DFT results

titanium mercury lead antimonide Ti₁₀HgPbSb₄ (space group I422, No. 97) by r²SCAN, for the best-conducting or the mean polarisation (remark: above a zero of ε1 at 1.07 eV that is too damped to count) => energy of the lowest plasmon for the best-conducting or the mean polarisation 17.35 eV
KSc5Se8 (space group C2/m), (20-1) surface by r²SCAN+rVV10 => surface energy 0.4 J/m2
tantalum niobium indium carbide TaNb₃In₂C₂ (space group P3m1, No. 156) by r2SCAN => width of the hyperbolic range of photon energy 0.00 eV, chroma C* 5, lightness L* 73.8, redness a* 2, yellowness b* -4, least plasma energy over polarisations 3.10 eV
SnGeO₃ (space group R-3, No. 148) by derived from AMSET without the carriers' screening of phonons (r²SCAN's bands fitted to HSE06's, with spin-orbit coupling), and from the phonons' Boltzmann equation (r²SCAN+rVV10) => peak figure of merit with holes at 900 K for the lattice scaled from 300 K 0.0351
zirconium aluminum nitride Zr₃AlN (space group Cmcm, No. 63), (130) facet by r2SCAN => surface energy 1.8 J/m2
yttrium ruthenium oxide Y₃RuO₇ (space group C222₁, No. 20) by r2SCAN (remark: without scattering by spins) => lattice thermal conductivity along a at 300 K by the Boltzmann equation in r2SCAN 1.70 W/(m K), lattice thermal conductivity along b at 300 K by the Boltzmann equation in r2SCAN 1.78 W/(m K), lattice thermal conductivity along c at 300 K by the Boltzmann equation in r2SCAN 3.03 W/(m K), mean lattice thermal conductivity with one isotope of each element at 300 K by the Boltzmann equation in r2SCAN 2.17 W/(m K), lattice thermal conductivity in its best direction at 300 K by the Boltzmann equation in r2SCAN 3.03 W/(m K)
RaYInO4 (space group Pca21) by HSE06 => static dielectric constant 16
Cu₂Zn intermetallic (space group P-3m1, No. 164) by phonons alone in r²SCAN, at 300 K => mean free path of electrons at 300 K in r2SCAN, with any correction for spin-orbit coupling 24.9 nm, phonon-limited resistivity at 300 K 3.28 μΩ cm
Co(IO₃)₂ (space group P2₁, No. 4) by Boltzmann equation in r²SCAN+U => share of the lattice thermal conductivity that is tunnelling between modes at 300 K by the Boltzmann equation in r2SCAN+U 11.85 %, mean width of the phonons, as a share of their frequency, in r2SCAN+U at 300 K 2.6 %
L21 Cu₂ZrAl by r2SCAN => shear modulus 55 GPa, Young's modulus 147 GPa
cadmium zinc oxide CdZn₂O₃ (space group Imm2, No. 44) by r2SCAN => volume 13 Å³/atom
Y₄AsTe₃ (space group Cmmm, No. 65) by r2SCAN => phonon-limited resistivity at 300 K 43 μΩ cm
Si2Te (space group Cmcm) by HSE06+D3 => density 4.14 g/cm³, energy above competing phases 52 meV/atom
yttrium gallium germanide Y₄GaGe₃ (space group Pmm2, No. 25) by r2SCAN => calculated band gap 0.0 eV
IrIn₅ intermetallic (space group I4/mcm, No. 140) by PBEsol => formation energy -0.1 eV/atom
Sc₄OsPt₃ intermetallic (space group Im-3m, No. 229), spin-orbit: if heavy by Eliashberg theory (on r²SCAN's linear response, with PBEsol's spin-orbit correction) => superconducting temperature by isotropic Eliashberg theory 0.0 K, superconducting temperature by anisotropic Eliashberg theory in r2SCAN, with any correction for spin-orbit coupling 0.0 K, electron-phonon coupling λ 0.30, logarithmic mean energy of the phonons that couple in r2SCAN, with any correction for spin-orbit coupling 11.5 meV, Sommerfeld coefficient γ in r2SCAN, with any correction for spin-orbit coupling 12.61 mJ/(mol K²), product of λ and the phonons' mean square energy in r2SCAN, with any correction for spin-orbit coupling 86 meV²